According to HSE06 on r2SCAN geometries, an O atom (bonded to 2 Ga and 2 Zn; 3.08 Å from the defect) at an O vacancy holding one H (charge +1; as H on metal; the missing O was bonded to 1 Ga and 3 Zn; nearest metals Zn at 1.5 Å, Zn at 2.1 Å, Zn at 2.1 Å, Ga at 2.4 Å and Zn at 3.4 Å) in a-Ga-Zn-O (cation ratio Ga:Zn = 1:5) (remark: such values missed their lab check; a learned potential made the glass; the sign means little, as η is near 1) has an electric quadrupole coupling constant C_Q of the O-17 nucleus of -2.70 MHz.
According to r²SCAN, an O atom (bonded to 2 In and 2 Zn; 3.25 Å from the defect) at an O vacancy (charge 0; the missing O was bonded to 3 In and 1 Zn; nearest metals Zn at 1.6 Å, In at 2.0 Å, In at 2.2 Å, In at 2.4 Å and In at 3.6 Å) in amorphous mixed oxide of indium, gallium and zinc in the atomic proportions 5:1:3 (remark: such values missed their lab check; a learned potential made the glass; it may ionize in a larger cell) has an electric quadrupole coupling constant C_Q of the O-17 nucleus of 2.69 MHz and an electric field gradient asymmetry parameter of 0.87.
According to LAK on r2SCAN geometries, an O atom (bonded to 3 Ga at 1.91 to 1.93 Å) in a-In-Ga-O (cation ratio In:Ga = 1:2) (pristine, quenched model 2) (remark: such values missed their lab check; a learned potential made the glass) has an electric quadrupole coupling constant C_Q of the O-17 nucleus of 5.45 MHz.
At the LAK on r2SCAN geometries level, an O atom (bonded to 3 In and 1 Ga at 1.85 to 2.61 Å) in amorphous In-Ga-Zn oxide (In:Ga:Zn = 2:1:1) (defect-free, quenched sample 2) (remark: such values missed their lab check; a learned potential made the glass) shows an electric quadrupole coupling constant C_Q of the O-17 nucleus of 4.30 MHz.
At the LAK on r2SCAN geometries level, an O atom (of a hydroxyl; neighbours In at 2.18 Å (which has 6 O), In at 2.19 Å (6 O); H at 0.981 Å; 0.98 Å from the defect) at interstitial H (charge +1; as a hydroxyl; nearest metals In at 2.7 Å, In at 2.7 Å, In at 2.7 Å, Ga at 3.0 Å and In at 3.3 Å) in a-In-Ga-O (cation ratio In:Ga = 1:1) (remark: such values missed their lab check; a learned potential made the glass) shows an electric quadrupole coupling constant C_Q of the O-17 nucleus of -5.15 MHz and an electric field gradient asymmetry parameter of 0.62.
According to r²SCAN, an O atom (bonded to 1 Ga and 2 Zn at 1.84 to 1.92 Å) in a-Ga-Zn-O (cation ratio Ga:Zn = 1:2) (pristine, quenched model 1) (remark: such values missed their lab check; a learned potential made the glass) has an electric quadrupole coupling constant C_Q of the O-17 nucleus of 3.68 MHz and an electric field gradient asymmetry parameter of 0.72.
At the HSE06 on r2SCAN geometries level, an O atom (bonded to 2 In and 1 Ga at 1.84 to 2.11 Å) in amorphous InGaZnO4 (cooled at 270 K/ps) (defect-free, quenched sample 7) (remark: such values missed their lab check; a learned potential made the glass) shows an electric quadrupole coupling constant C_Q of the O-17 nucleus of 6.29 MHz.
According to HSE06 on r2SCAN geometries, an O atom (bonded to 4 Ga at 1.94 to 2.30 Å) in amorphous Ga2O3 (defect-free, quenched sample 1) (remark: such values missed their lab check; a learned potential made the glass) has an electric quadrupole coupling constant C_Q of the O-17 nucleus of -3.65 MHz.
According to LAK on r2SCAN geometries, an O atom (bonded to 1 In, 1 Ga and 2 Zn; 3.56 Å from the defect) at an O vacancy (charge +2; the missing O was bonded to 2 Ga and 1 Zn; nearest metals Ga at 1.8 Å, Zn at 2.0 Å, Ga at 2.7 Å, Zn at 3.0 Å and Zn at 3.5 Å) in amorphous mixed oxide of indium, gallium and zinc in the atomic proportions 1:3:6 (remark: such values missed their lab check; a learned potential made the glass; includes a lasting rearrangement of the glass) has an electric quadrupole coupling constant C_Q of the O-17 nucleus of 2.48 MHz.
According to r²SCAN, an O atom (bonded to 4 In; 3.00 Å from the defect) at an O vacancy (charge 0; the missing O was bonded to 4 In; nearest metals In at 1.8 Å, In at 2.0 Å, In at 2.6 Å, In at 3.0 Å and In at 3.7 Å) in In$_2$O$_3$ in the amorphous phase (remark: such values missed their lab check; a learned potential made the glass; it may ionize in a larger cell) has an electric quadrupole coupling constant C_Q of the O-17 nucleus of 3.59 MHz and an electric field gradient asymmetry parameter of 0.53.
According to HSE06 on r2SCAN geometries, an O atom (bonded to 2 Ga and 1 Zn; 3.71 Å from the defect) at interstitial H (charge -1; as H on metal; nearest metals In at 1.8 Å, Ga at 2.7 Å, In at 2.9 Å, Ga at 3.3 Å and Ga at 3.7 Å) in amorphous mixed oxide of indium, gallium and zinc in the atomic proportions 2:2:1 (remark: such values missed their lab check; a learned potential made the glass; usually not the lowest form at this charge; includes a lasting rearrangement of the glass) has an electric quadrupole coupling constant C_Q of the O-17 nucleus of 5.71 MHz.
At the r²SCAN level, an O atom (bonded to 4 In; 3.24 Å from the defect) at an O vacancy (charge +2; the missing O was bonded to 3 In and 1 Ga; nearest metals In at 2.4 Å, In at 2.4 Å, In at 2.7 Å, Ga at 3.0 Å and Ga at 3.5 Å) in a-In-Ga-O (cation ratio In:Ga = 3:1) (remark: such values missed their lab check; a learned potential made the glass; includes a lasting rearrangement of the glass) shows an electric quadrupole coupling constant C_Q of the O-17 nucleus of -2.05 MHz and an electric field gradient asymmetry parameter of 0.53.
At the HSE06 on r2SCAN geometries level, an O atom (bonded to 2 In and 2 Zn at 1.96 to 2.18 Å) in amorphous mixed oxide of indium, gallium and zinc in the atomic proportions 3:1:1 (pristine, quenched model 2) (remark: such values missed their lab check; a learned potential made the glass) shows an electric quadrupole coupling constant C_Q of the O-17 nucleus of -3.49 MHz.
According to r²SCAN, an O atom (neighbours Zn at 1.93 Å (which has 4 O), Zn at 2.06 Å (4 O), Zn at 2.07 Å (4 O), In at 2.18 Å (5 O); 2.58 Å from the defect) at an O vacancy (charge +2; the missing O was bonded to 2 In and 2 Zn; nearest metals In at 2.2 Å, Zn at 2.3 Å, Zn at 2.4 Å, In at 2.5 Å and In at 3.4 Å) in amorphous In-Ga-Zn oxide (In:Ga:Zn = 4:2:3) (remark: such values missed their lab check; a learned potential made the glass) has an electric quadrupole coupling constant C_Q of the O-17 nucleus of 3.03 MHz and an electric field gradient asymmetry parameter of 0.40.
According to LAK on r2SCAN geometries, an O atom (bonded to 4 In; 3.99 Å from the defect) at interstitial H (charge -1; as a hydroxyl; nearest metals In at 2.3 Å, In at 2.7 Å, Zn at 2.8 Å, In at 2.8 Å and Zn at 3.0 Å) in amorphous In-Zn oxide (In:Zn = 1:1) (remark: such values missed their lab check; a learned potential made the glass; it may ionize in a larger cell; metals trap two of the electrons, and in HSE06 such forms are almost never as stable as charge +1; includes a lasting rearrangement of the glass) has an electric quadrupole coupling constant C_Q of the O-17 nucleus of 2.44 MHz.
At the r²SCAN level, an O atom (neighbours Zn at 2.06 Å (which has 3 O), Zn at 2.08 Å (4 O), Zn at 2.09 Å (5 O), In at 2.14 Å (5 O); 2.6 Å from the defect) at an O vacancy holding one H (charge +1; as H on metal; the missing O was bonded to 1 In and 3 Zn; nearest metals Zn at 2.0 Å, Zn at 2.0 Å, In at 2.4 Å, Zn at 2.4 Å and Zn at 3.2 Å) in a-In-Zn-O (cation ratio In:Zn = 1:3) (remark: such values missed their lab check; a learned potential made the glass) shows an electric quadrupole coupling constant C_Q of the O-17 nucleus of 5.04 MHz and an electric field gradient asymmetry parameter of 0.53.